Computed values

r2SCAN+rVV10 predicts that a supported In5 cluster on low-cristobalite SiO2(101) covered with OSiMe3 at 2.4 groups/nm² and OH at 2.4 groups/nm² (no chemical reaction with the support) (remark: this method missed its lab check; may include a change of the surface itself; an atom lies within the surface; rests on an intact structure that is metastable against reacting with the surface; the flat form may be barely stable, or a saddle) has an energy of the non-flat (heaped or upright) geometry referenced to the flat-lying geometry of -0.41 eV.